Task: estimate the r2SCAN meta-GGA result for KLi2BO3 (Pmmn) (element: Li).
Answer: effective volume of the most weakly bound Li atom -2.8 Å3 and change in total magnetic moment of the cell on removing one Li atom 1 μB